Computed values

- reaction Co(tmeda)Cl2* → Co(CH3N(CH2)CH2CH2N(CH3)CH3)Cl2* + H* on Si-terminated CoSi2(111) precovered with 5.4 CH3 per nm², 1.49 nm² cell, tmeda: tetramethylethylenediamine: harmonic transition-state theory on r2SCAN+rVV10//rev-vdW-DF2 (remark: the same calculation in rev-vdW-DF2 missed its lab check on clean surfaces' barriers; the surface itself rearranges; may be too fast, as any rise to the separated fragments isn't counted) log10 of the forward rate constant in s⁻¹ at 200 °C 0.6, log10 of the forward rate constant in s⁻¹ at 300 °C 2.7, log10 of the forward rate constant in s⁻¹ at 400 °C 4.2
- H-transfer step from adsorbed CH₃NC(CH₃)NCH₂ to the Cu(111) surface, CH₃NC(CH₃)NCH₂* → CH₃NC(CH₃)NCH* + H*: harmonic transition-state theory on optB88-vdW//rev-vdW-DF2 (remark: the same calculation in rev-vdW-DF2 missed its lab check on barriers) log10 of the forward rate constant in s⁻¹ at 200 °C 1.7, log10 of the forward rate constant in s⁻¹ at 300 °C 3.7, log10 of the forward rate constant in s⁻¹ at 400 °C 5.2, log₁₀(k_−1/s⁻¹), reverse step, per site with θ = 1 for each reacting adsorbate, T = 300 °C 7.7, log10 of the reaction probability per incident gas molecule at 300 °C -1.6
- reaction Cu(hfac)2* → Cu(hfac)* + hfac* on Al-terminated θ-CuAl2(001) precovered with 1.6 CH3CH(CH2)CH3 per nm², 1.83 nm² cell, hfac: hexafluoroacetylacetonate: harmonic transition-state theory on r2SCAN+rVV10//rev-vdW-DF2 (remark: the same calculation in rev-vdW-DF2 missed its lab check on clean surfaces' barriers; the surface itself rearranges; an adsorbed state may be short-lived; it may split as it lands; the layer has a lower arrangement that the search missed; the saddle has no imaginary mode on a rigid slab; may be too fast, as any rise to the separated fragments isn't counted) log10 of the forward rate constant in s⁻¹ at 200 °C 11.7, log10 of the forward rate constant in s⁻¹ at 300 °C 11.8, log10 of the forward rate constant in s⁻¹ at 400 °C 11.9
- the reaction Ni(dmap)2* → Ni(dmap)* + dmap* on Ni/Si-terminated NiSi(111) precovered with 1.3 dmap per nm², 1.54 nm² cell, dmap: 1-dimethylamino-2-propoxide: harmonic transition-state theory on r2SCAN+rVV10//rev-vdW-DF2 (remark: the same calculation in rev-vdW-DF2 missed its lab check on clean surfaces' barriers; an earlier saddle may be higher; may be too fast, as any rise to the separated fragments isn't counted) log10 of the forward rate constant in s⁻¹ at 200 °C 6.7, log10 of the forward rate constant in s⁻¹ at 300 °C 7.7, log10 of the forward rate constant in s⁻¹ at 400 °C 8.4, base-10 logarithm of the reaction probability per incident gas molecule at 300 °C, if not blocked by the layer 0.0
- dissociation of adsorbed Si₃H₈ into SiH₃SiHSiH₃* and H* on Si-terminated MoSi₂(112) (tetragonal phase) bearing 2.4 (CH₃)₃CN per nm², periodic surface cell of 1.65 square nanometres: harmonic transition-state theory on RPBE//rev-vdW-DF2 (remark: the barrier may be too low, as DFT didn't follow the whole path; the reactant is unbound in this method, so this means little) log10 of the forward rate constant in s⁻¹ at 200 °C 0.3, log10 of the forward rate constant in s⁻¹ at 300 °C 2.3, log10 of the forward rate constant in s⁻¹ at 400 °C 3.7
- elementary step SiI₄* → SiI₃* + I* on the Si-terminated ZrSi₂(021) surface, axes c < a < b: harmonic transition-state theory on rev-vdW-DF2 (remark: this method missed its lab check on barriers; it probably has a faster way to split) log10 of the forward rate constant in s⁻¹ at 200 °C 10.8, log10 of the forward rate constant in s⁻¹ at 300 °C 11.1, log10 of the forward rate constant in s⁻¹ at 400 °C 11.4, log₁₀(k_−1/s⁻¹), reverse step, per site with θ = 1 for each reacting adsorbate, T = 300 °C 0.9
- reaction Mo(PhEt)2* → Mo(cyclo[C(CHCH3)CHCHCHCHCH])(PhEt)* + H* on Mo(321) precovered with 7.8 O per nm², 1.67 nm² cell, PhEt: ethylbenzene: harmonic transition-state theory on RPBE//rev-vdW-DF2 (remark: a pose with a barely broken bond is lower; an adsorbate's ring lies on the surface, and has nearly left its metal; an adsorbed state may be short-lived; may be too fast, as any rise to the separated fragments isn't counted; the reactant is unbound in this method, so this means little) log10 of the forward rate constant in s⁻¹ at 200 °C 5.0, log10 of the forward rate constant in s⁻¹ at 300 °C 6.3, log10 of the forward rate constant in s⁻¹ at 400 °C 7.2
- c-C5H5(a) + O(a) → c-[CCHCHCHCH](a) + OH(a) on Rh(100): harmonic transition-state theory on r2SCAN+rVV10//rev-vdW-DF2 (remark: the same calculation in rev-vdW-DF2 missed its lab check on barriers) log10 of the forward rate constant in s⁻¹ at 200 °C, per site at unit coverages -1.0, log10 of the forward rate constant in s⁻¹ at 300 °C, per site at unit coverages 1.3, log10 of the forward rate constant in s⁻¹ at 400 °C, per site at unit coverages 2.9, log₁₀(k_−1/s⁻¹), reverse step, per site with θ = 1 for each reacting adsorbate, T = 300 °C 8.6
- adsorbed SiI reacting with adsorbed H to give adsorbed HI and adsorbed Si on Si-terminated HfSi(210) (axes b < c < a): harmonic transition-state theory on r2SCAN+rVV10//rev-vdW-DF2 (remark: the same calculation in rev-vdW-DF2 missed its lab check on barriers; the path's real top is probably higher; only an estimate, as no saddle converged) log10 of the forward rate constant in s⁻¹ at 200 °C, per site at unit coverages 1.2, log10 of the forward rate constant in s⁻¹ at 300 °C, per site at unit coverages 3.3, log10 of the forward rate constant in s⁻¹ at 400 °C, per site at unit coverages 4.8, log₁₀(k_−1/s⁻¹), reverse step, per site with θ = 1 for each reacting adsorbate, T = 300 °C 10.8
- elementary step *OH → *H + *O on the Al/Ru-terminated (110) surface of RuAl: harmonic transition-state theory on r2SCAN+rVV10//rev-vdW-DF2 (remark: the same calculation in rev-vdW-DF2 missed its lab check on barriers; the slab's lower magnetic state isn't used) log10 of the forward rate constant in s⁻¹ at 200 °C 4.5, log10 of the forward rate constant in s⁻¹ at 300 °C 6.0, log10 of the forward rate constant in s⁻¹ at 400 °C 7.0, log₁₀(k_−1/s⁻¹), reverse step, per site with θ = 1 for each reacting adsorbate, T = 300 °C -1.3
- SiH₂OCH(CH₃)₂* → SiHOCH(CH₃)₂* + H* on Si/Ti-terminated Ti₅Si₃(0001): harmonic transition-state theory on optB88-vdW//rev-vdW-DF2 (remark: the same calculation in rev-vdW-DF2 missed its lab check on barriers; the program warned about an electronic state; the barrier may be too low, as DFT didn't follow the whole path) log10 of the forward rate constant in s⁻¹ at 200 °C 5.7, log10 of the forward rate constant in s⁻¹ at 300 °C 7.0, log10 of the forward rate constant in s⁻¹ at 400 °C 7.9, log₁₀(k_−1/s⁻¹), reverse step, per site with θ = 1 for each reacting adsorbate, T = 300 °C 0.4
- step RuCl₄* + H* → RuCl₃* + HCl* on Ru(0001) with a preadsorbed H coverage of 11.8 nm⁻², periodic surface cell of 1.02 square nanometres: harmonic transition-state theory on RPBE//rev-vdW-DF2 (remark: the barrier may be too high, as the path starts above the reactants' lowest state; the barrier may be too low, as DFT didn't follow the whole path; DFT didn't follow the whole path; may be too fast, as any rise to the separated fragments isn't counted) log10 of the forward rate constant in s⁻¹ at 200 °C, per site at unit coverages -5.2, log10 of the forward rate constant in s⁻¹ at 300 °C, per site at unit coverages -1.7, log10 of the forward rate constant in s⁻¹ at 400 °C, per site at unit coverages 0.7